DFT results

formula  space group  system  functional  remark  result
Sn2C  I-4m2  -  MS-B86bl  -  density of states within about 0.2 eV of the Fermi energy 0.385 states/eV per atom
Ti2SiC  P4/mmm  +1% uniaxial strain along [100], other dimensions held  LDA  -  density of states within about 0.2 eV of the Fermi energy 0.210 states/eV per atom; ⟨v_F⟩ 3.260 10⁵ m/s; elastic strain energy 1.217 meV/atom; uniaxial stress (tension positive) 3.026 GPa
Sc2O  P-3m1  -  HSE06  -  density of states within about 0.2 eV of the Fermi energy 0.620 states/eV per atom; ⟨v_F⟩ 3.692 10⁵ m/s
HfPtNiSi2  I-4m2  -  r2SCAN  -  density of states within about 0.2 eV of the Fermi energy 0.594 states/eV per atom
ZnLa2N2  I4/mmm  -  r²SCAN+D3(BJ)  -  density of states within about 0.2 eV of the Fermi energy 0.337 states/eV per atom
Mg2PtRhCu4  I4/mmm  -  vdW-DF-cx  -  density of states within about 0.2 eV of the Fermi energy 0.300 states/eV per atom
Ni5Pb  R32  on the lattice of Pd5Pb  HSE06  doubtful: the cell isn't fully relaxed  density of states within about 0.2 eV of the Fermi energy 0.381 states/eV per atom; spin polarization near the Fermi level -15.44 %; maximum local spin moment 1.010 μB
Nb3Ge5As  C2  -  HSE06  -  density of states within about 0.2 eV of the Fermi energy 0.249 states/eV per atom
TiRh2Zn  Fm-3m  -  revTPSS  -  density of states within about 0.2 eV of the Fermi energy 0.144 states/eV per atom
Lu2NiZnSi2  Pmm2  -  PBEsol  doubtful: it relaxed to a cell whose proportions differ from the given one's by over 8%  density of states within about 0.2 eV of the Fermi energy 0.459 states/eV per atom; Voigt–Reuss–Hill shear modulus 62.48 GPa; VRH-averaged elastic modulus E 155.3 GPa; Drude plasma energy ħω_p averaged over directions 4.838 eV; bulk resistivity × MFP, directional mean 12.40 10⁻¹⁶ Ω m²; Voigt-Reuss-Hill Poisson ratio ν_VRH 0.243
MgTiCuZn  F-43m  -  OFR2  -  density of states within about 0.2 eV of the Fermi energy 0.514 states/eV per atom; ⟨v_F⟩ 4.244 10⁵ m/s
PtGe4S2Se3  R3m  -  TASK  -  density of states within about 0.2 eV of the Fermi energy 0.366 states/eV per atom
BaCd2AuZn  I4mm  -  PBEsol  -  density of states within about 0.2 eV of the Fermi energy 0.604 states/eV per atom; Drude plasma energy ħω_p averaged over directions 5.203 eV; in-plane Drude plasma frequency 5.288 eV; c-axis unscreened plasma energy 5.028 eV; bulk resistivity × MFP, directional mean 12.31 10⁻¹⁶ Ω m²; in-plane ρλ product 11.49 10⁻¹⁶ Ω m²
SrCaIr2Fe2Si4  C222  -  PBEsol  -  density of states within about 0.2 eV of the Fermi energy 0.649 states/eV per atom; Voigt–Reuss–Hill shear modulus 78.17 GPa; VRH-averaged elastic modulus E 192.9 GPa; Voigt-Reuss-Hill Poisson ratio ν_VRH 0.234; longitudinal sound velocity v_l (polycrystalline) 5.469 km/s; speed of sound (shear waves, polycrystal) 3.224 km/s
EuIrCuZn  R3m  -  PBEsol+SOC  -  density of states within about 0.2 eV of the Fermi energy 1.689 states/eV per atom; maximum local spin moment 6.416 μB; maximum magnitude of the site-projected orbital moment 0.512 μB
ScGe2SbSe5  P3m1  -  optPBE-vdW  -  density of states within about 0.2 eV of the Fermi energy 0.185 states/eV per atom
ScRh2In  Fm-3m  -  r2SCAN  -  density of states within about 0.2 eV of the Fermi energy 0.219 states/eV per atom; ⟨v_F⟩ 4.824 10⁵ m/s
CaGeO2S  P4mm  -  LDA  -  density of states within about 0.2 eV of the Fermi energy 0.157 states/eV per atom
CaMgAu2  P4/mmm  -  HSE06  -  density of states within about 0.2 eV of the Fermi energy 0.358 states/eV per atom; ⟨v_F⟩ 8.757 10⁵ m/s; Voigt–Reuss–Hill shear modulus 25.20 GPa; VRH-averaged elastic modulus E 66.70 GPa; C11 78.44 GPa; C12 54.95 GPa
Y2Si  Cmcm  -  OFR2  -  density of states within about 0.2 eV of the Fermi energy 0.498 states/eV per atom
MgMn2Au3  P4/mmm  -  PBEsol  not the ground state  density of states within about 0.2 eV of the Fermi energy 0.508 states/eV per atom; spin polarization near the Fermi level -42.05 %; Voigt–Reuss–Hill shear modulus 36.12 GPa; VRH-averaged elastic modulus E 98.36 GPa; C11 135.5 GPa; C12 112.0 GPa
Ni2CuSi  I4/mmm  -  vdW-DF-cx  -  density of states within about 0.2 eV of the Fermi energy 0.526 states/eV per atom; ⟨v_F⟩ 5.086 10⁵ m/s
Sc2ZrZn  P4mm  -  r2SCAN  -  density of states within about 0.2 eV of the Fermi energy 1.119 states/eV per atom; ⟨v_F⟩ 1.836 10⁵ m/s; Drude plasma energy ħω_p averaged over directions 2.571 eV; in-plane Drude plasma frequency 2.806 eV; c-axis unscreened plasma energy 2.020 eV; bulk resistivity × MFP, directional mean 20.35 10⁻¹⁶ Ω m²
Ca2AgZn2  Immm  -  r2SCAN  -  density of states within about 0.2 eV of the Fermi energy 0.522 states/eV per atom; Drude plasma energy ħω_p averaged over directions 5.053 eV; bulk resistivity × MFP, directional mean 13.74 10⁻¹⁶ Ω m²
ordered Zn0.75Cd0.25O  Pmmm  -  WC  -  density of states within about 0.2 eV of the Fermi energy 0.058 states/eV per atom
TaRu5Al4  P4/mmm  -  AM05  -  density of states within about 0.2 eV of the Fermi energy 0.584 states/eV per atom
WCu5  R32  -  LDA  doubtful: the cells may be in different spin or electronic states, so their differences needn't come from the stated change  density of states within about 0.2 eV of the Fermi energy 0.925 states/eV per atom
TiPtCuIn  F-43m  -  PBEsol  -  density of states within about 0.2 eV of the Fermi energy 0.442 states/eV per atom; ⟨v_F⟩ 2.932 10⁵ m/s; Voigt–Reuss–Hill shear modulus 30.23 GPa; VRH-averaged elastic modulus E 85.49 GPa; C11 170.9 GPa; C12 162.7 GPa
Sr2Ga3Ge  Pmm2  -  PBEsol  -  density of states within about 0.2 eV of the Fermi energy 0.331 states/eV per atom; Voigt–Reuss–Hill shear modulus 40.56 GPa; VRH-averaged elastic modulus E 95.71 GPa; Drude plasma energy ħω_p averaged over directions 3.208 eV; bulk resistivity × MFP, directional mean 26.16 10⁻¹⁶ Ω m²; Voigt-Reuss-Hill Poisson ratio ν_VRH 0.180
La4PAsSb2  P2/m  -0.5% axial strain in the [001] direction  HSE06  -  density of states within about 0.2 eV of the Fermi energy 0.058 states/eV per atom; elastic strain energy 0.219 meV/atom; uniaxial stress (tension positive) -0.422 GPa
VWCN  P3m1  under uniaxial strain of +1.6% in the [11-20] direction, other dimensions fixed  PBEsol  -  density of states within about 0.2 eV of the Fermi energy 0.231 states/eV per atom; ⟨v_F⟩ 2.694 10⁵ m/s; elastic strain energy 4.935 meV/atom; uniaxial stress (tension positive) 10.36 GPa
Cu5Ga  Cmmm  (001) in-plane biaxial strain of +1%  PBEsol  -  density of states within about 0.2 eV of the Fermi energy 0.325 states/eV per atom; elastic strain energy 1.354 meV/atom; average in-plane stress (σ_xx + σ_yy)/2 (tensile > 0) 1.536 GPa